DFT results

* Mg₂Ga₃AlO₈ (Cm), V_Ga⁰ (4-fold site), 28-atom simulation cell, with respect to the elemental phases: PBE+D3 (remark: doubtful: it includes the strain energy of another functional's geometry) formation energy 8.9 eV